A F(O)-Ge(La) pair in A-La2O3 (charge +1, spin 1/2, on the O site with 6 La at a mean 2.73 Å, about Cs symmetry, nucleus: O with 1 Ge at 1.93 Å and 3 La at 2.50 to 2.58 Å, 1.93 Å from the atom with the most spin) was studied in HSE06 (remark: this charge is never the stable one), where its oxygen-17 hyperfine interaction tensor eigenvalue closest to zero equals -82.7 MHz, its ¹⁷O principal hyperfine coupling constant (middle by magnitude) equals -83.2 MHz, its ¹⁷O HFC principal value Aii (greatest in magnitude) equals -143 MHz and its A_iso^core(¹⁷O) equals 15.8 MHz.
Within HSE06, the point defect Ru(i) in α-Al2O3 in R-3c (charge 0, spin 1, about S6 symmetry, nucleus: O with 4 Al at 1.86 to 1.98 Å, 4.68 Å from the atom with the most spin, mean of 6 alike) (remark: the ground state is unsure) is found to have an oxygen-17 hyperfine interaction tensor eigenvalue closest to zero of -1.39 MHz, a ¹⁷O principal hyperfine coupling constant (middle by magnitude) of -1.40 MHz, a ¹⁷O HFC principal value Aii (greatest in magnitude) of -2.08 MHz and an A_iso^core(¹⁷O) of 0.08 MHz.
Within HSE06, the point defect S(O) in rutile SnO2 in P42/mnm (charge +1, spin 1/2, about C2v symmetry, nucleus: O with 3 Sn at 2.07 to 2.08 Å, 2.9 Å from the atom with the most spin, mean of 4 alike) (remark: this charge is never the stable one) is found to have an oxygen-17 hyperfine interaction tensor eigenvalue closest to zero of 0.77 MHz, a ¹⁷O principal hyperfine coupling constant (middle by magnitude) of 1.19 MHz, a ¹⁷O HFC principal value Aii (greatest in magnitude) of -11.6 MHz and an A_iso^core(¹⁷O) of 3.19 MHz.
Within HSE06, a Ca(Zr)-Ti(Zr) pair in monoclinic ZrO2 in P21/c (charge -1, spin 1/2, about C1 symmetry, nucleus: O with 3 Zr at 2.16 to 2.20 Å and 1 O at 2.17 Å, with the most spin) (remark: this charge is never the stable one) is found to have an oxygen-17 hyperfine interaction tensor eigenvalue closest to zero of 24.7 MHz, a ¹⁷O principal hyperfine coupling constant (middle by magnitude) of 25.5 MHz, a ¹⁷O HFC principal value Aii (greatest in magnitude) of -256 MHz and an A_iso^core(¹⁷O) of 80.8 MHz.
Within HSE06, S on O's site next to interstitial Cu in alpha-quartz SiO2 in P3221 (charge 0, spin 1/2, about C1 symmetry, nucleus: O with 2 Si at 1.62 Å, 3.21 Å from the atom with the most spin) (remark: this charge is never the stable one) is found to have an oxygen-17 hyperfine interaction tensor eigenvalue closest to zero of -8.11 MHz, a ¹⁷O principal hyperfine coupling constant (middle by magnitude) of -8.21 MHz, a ¹⁷O HFC principal value Aii (greatest in magnitude) of -10.3 MHz and an A_iso^core(¹⁷O) of 0.25 MHz.
Zn on Ga's site next to interstitial Li in β-Ga2O3 in C2/m (charge +2, spin 1, on the Ga site with 4 O at a mean 1.84 Å, about Cs symmetry, nucleus: O with 1 Li at 1.89 Å and 2 Ga at 1.89 to 2.02 Å, with the most spin, mean of 2 alike) was studied in HSE06, where its oxygen-17 hyperfine interaction tensor eigenvalue closest to zero equals 23.1 MHz, its ¹⁷O principal hyperfine coupling constant (middle by magnitude) equals 23.8 MHz, its ¹⁷O HFC principal value Aii (greatest in magnitude) equals -156 MHz and its A_iso^core(¹⁷O) equals 51.0 MHz.